Computed values

r2SCAN+rVV10 predicts that the (111) facet of tetragonal Be1 Li2 Sn1 Te4 (I-42m) (remark: may be polar) has a surface energy per unit area of 0.49 J/m^2.

Boltzmann equation in r2SCAN predicts that Ac2O3 (Cmcm) (temperature: 300) has a r²SCAN-calculated mean κph at 300 K of 2.64 W/m-K, a minimum principal component of κph(300 K) from the BTE at the r²SCAN level of 1.95 W/m-K, a highest-to-lowest directional ratio of lattice thermal conductivity κl at 300 K obtained by solving the BTE with r2SCAN force constants of 1.81, a r2SCAN BTE mode-averaged phonon linewidth normalized by frequency at 300 K of 3.69 % and an off-diagonal fraction κOD/κL at 300 K (BTE, r2SCAN) of 12.68 %.

DD-RSH-CAM with spin-orbit coupling gives tetragonal Ge1 N2 O1 Zn2 (I-4m2) a calculated electronic band gap of 2.98 eV.

r²SCAN predicts that tetragonal Pd2 Pt1 S3 (P4_2/mmc) has a formation energy per atom of -0.49 eV atom⁻¹.